DFT results

Q: What does DFT-PBEsol give for a (11-20)-oriented InCdTiCl6 surface (space group P312, trigonal) (film thickness 13.2 Å)?
A: The total magnetic moment per atom is 0.1 μ_B/atom.

Task: estimate the DFT-PBEsol result for La2FeMoCu2Al10 (space group C2, monoclinic) (remark: doubtful).
Answer: total magnetic moment per atom 0.0 μ_B/atom

Task: estimate the DFT-HSE06 result for a (11-20)-oriented V2SnO6 surface (space group P-31m, trigonal) (film thickness 4.9 Å).
Answer: total magnetic moment per atom 0.0 μ_B/atom

Task: estimate the HSE12s result for a (11-20)-oriented UCu2As2 surface (space group P-3m1, trigonal) (film thickness 4.0 Å).
Answer: total magnetic moment per atom 0.4 μ_B/atom

Task: estimate the DFT (LDA) result for FeTa2O6 (space group C2/m).
Answer: total magnetic moment per atom 0.4 μ_B/atom

Task: estimate the PBEsol+SOC result for a (001)-oriented ZrFe4Si2 surface (space group P4_2/mnm, tetragonal) (film thickness 3.7 Å).
Answer: total magnetic moment per atom 1.5 μ_B/atom

Q: What does DFT-HSE06 give for the (110) surface of FePd3Cu (space group Cmcm) (7.6 Å film)?
A: The total magnetic moment per atom is 0.8 μ_B/atom.

Q: What does BEEF-vdW give for a (10-10)-oriented Fe2Co2PtNi surface (space group P-3m1, trigonal) (film thickness 7.0 Å) (remark: doubtful: the cells may differ in a second way, such as a distortion that only some of them made, so their differences needn't come from the stated change)?
A: The total magnetic moment per atom is 1.6 μ_B/atom.

Q: What does DFT-r2SCAN give for antiperovskite Cr3NAs?
A: The total magnetic moment per atom is 0.7 μ_B/atom.

Task: estimate the DFT-HSE06 result for Pt2Pd2Ni5 (space group C2/m, monoclinic).
Answer: total magnetic moment per atom 0.7 μ_B/atom

Task: estimate the rMS-RPBEl result for a (111)-oriented Fe surface (space group Fm-3m, cubic) (film thickness 9.8 Å) (remark: doubtful).
Answer: total magnetic moment per atom 2.8 μ_B/atom

Q: What does DFT-r2SCAN give for C15 TiCo2 (space group Fd-3m) (remark: doubtful)?
A: The total magnetic moment per atom is 0.7 μ_B/atom.

Q: What does DFT-HSE06 give for a (110)-oriented Cs2LiFeCl6 surface (space group Fm-3m, cubic) (film thickness 14.1 Å) (remark: not the ground state)?
A: The total magnetic moment per atom is 0.5 μ_B/atom.

Task: estimate the DFT-PBEsol result for a (11-20)-oriented Pd3Ni4 surface (space group R3m, rhombohedral) (film thickness 5.2 Å).
Answer: total magnetic moment per atom 0.6 μ_B/atom

Q: What does DFT-PBEsol give for MnPdNiGa (space group I-4m2, tetragonal)?
A: The total magnetic moment per atom is 1.0 μ_B/atom.

Task: estimate the DFT-r2SCAN result for the (11-20) surface of SrRhF6 (space group R-3m) (3.6 Å film).
Answer: total magnetic moment per atom 0.1 μ_B/atom

Q: What does HSEsol give for a (010)-oriented SrMn2F6 surface (space group C2/m, monoclinic) (film thickness 8.1 Å) (remark: not the ground state)?
A: The total magnetic moment per atom is 1.1 μ_B/atom.

Q: What does DFT-PBEsol give for a (11-20)-oriented Ir3Co surface (space group P-6m2, hexagonal) (film thickness 4.0 Å)?
A: The total magnetic moment per atom is 0.7 μ_B/atom.

Task: estimate the DFT-r2SCAN result for a (101)-oriented Co5InAl4 surface (space group P4/mmm, tetragonal) (film thickness 8.4 Å).
Answer: total magnetic moment per atom 0.4 μ_B/atom

Q: What does DFT-PBEsol give for a (010)-oriented LaYFe2CGe2 surface (space group Cm, monoclinic) (film thickness 8.0 Å)?
A: The total magnetic moment per atom is 0.1 μ_B/atom.

Task: estimate the BEEF-vdW result for a two-dimensional crystal of CuC4N2H4Cl2 (space group C2/m, monoclinic) (3L).
Answer: total magnetic moment per atom 0.1 μ_B/atom

Q: What does r2SCAN+rVV10 give for a two-dimensional crystal of CdCl2-type CoCl2 (2L)?
A: The total magnetic moment per atom is 1.0 μ_B/atom.

Q: What does DFT-PBEsol give for a (100)-oriented Rb2CrCl4 surface (space group I4/mmm, tetragonal) (film thickness 9.9 Å)?
A: The total magnetic moment per atom is 0.6 μ_B/atom.

Task: estimate the DFT-HSE06 result for BaV2MoO8 (space group C2/m).
Answer: total magnetic moment per atom 0.2 μ_B/atom

Q: What does HISS give for the (11-20) surface of LiRaFeF6 (space group P312) (5.3 Å film)?
A: The total magnetic moment per atom is 0.6 μ_B/atom.

Task: estimate the DFT-r2SCAN result for Nb5Fe (space group Cmmm).
Answer: total magnetic moment per atom 0.1 μ_B/atom

Q: What does DFT-r2SCAN give for the (100) surface of NbCo5 (space group Cmmm) (7.1 Å film)?
A: The total magnetic moment per atom is 1.2 μ_B/atom.

Q: What does r2SCAN+rVV10 give for a (100)-oriented V2MoO6 surface (space group P4_2/mnm, tetragonal) (film thickness 9.3 Å)?
A: The total magnetic moment per atom is 0.3 μ_B/atom.

Q: What does DFT-r2SCAN give for a (100)-oriented EuFCl surface (space group P4/nmm, tetragonal) (film thickness 10.1 Å)?
A: The total magnetic moment per atom is 2.3 μ_B/atom.

Q: What does rev-vdW-DF2 give for HfVS2Te2 (space group P2/m, monoclinic)?
A: The total magnetic moment per atom is 0.2 μ_B/atom.

Q: What does DFT (LDA) give for a (110)-oriented TiRuFeAl surface (space group F-43m, cubic) (film thickness 6.3 Å)?
A: The total magnetic moment per atom is 0.3 μ_B/atom.

Task: estimate the DFT-PBEsol result for a (001) film of YAuSi (about 12 Å thick (on the ordered crystal's own axes), with Gd for the outermost Y).
Answer: total magnetic moment per atom 0.8 μ_B/atom